Computed values

Compound; Method; Remark; Result
gas-phase ligand-exchange reaction SiH3N(CH3)2 + BBr3 → SiH2BrN(CH3)2 + BHBr2; CCSD(T)//ωB97X-D3(BJ); not checked against measurements; enthalpy of reaction at 298 K -47.6 kJ mol⁻¹
gas-phase ligand-exchange reaction GeCl4 + BBr3 → GeBrCl3 + BBr2Cl; PBE0-D3(BJ)//ωB97X-D3(BJ); not checked against measurements; enthalpy of reaction at 298 K -18.2 kJ mol⁻¹
bimolecular gas-phase abstraction step GeH3 + ScBr3 → GeH3Br + ScBr2; ωB97M-V//ωB97X-D3(BJ); this method missed its lab check on transition metals' reaction enthalpies; "enthalpy of reaction at 298 K 61.0 kJ mol⁻¹; reaction Gibbs free energy (T = 100 °C, p = 1 bar) 62.2 kJ mol⁻¹; reaction Gibbs free energy (T = 200 °C, p = 1 bar) 62.3 kJ mol⁻¹; reaction Gibbs free energy (T = 300 °C, p = 1 bar) 62.3 kJ mol⁻¹; reaction Gibbs free energy (T = 400 °C, p = 1 bar) 62.3 kJ mol⁻¹"
the gas-phase ligand exchange WH2(O)Cl2 + BH3 → WH3(O)Cl + BH2Cl; r²SCAN-D4//ωB97X-D3(BJ); not checked against measurements; enthalpy of reaction at 298 K 8.4 kJ mol⁻¹